Calculations on Ru2MoSi (P4/mmm) with r2SCAN yield a maximum ρλ over the transport axes of 19.2 ×10⁻¹⁶ Ω m².

With r2SCAN, we obtain for rhombohedral CaGd₂Cu₂Al₇ intermetallic (R3̄m) a maximum ρλ over the transport axes of 47.2 ×10⁻¹⁶ Ω m².

Calculations on monoclinic La₄Ru₂Cu intermetallic (Cm) with r2SCAN yield a maximum ρλ over the transport axes of 33.0 ×10⁻¹⁶ Ω m².

Calculations on hexagonal Ca₂Ni₃Ga intermetallic (P6₃/mmc) with r2SCAN yield a maximum ρλ over the transport axes of 23.8 ×10⁻¹⁶ Ω m².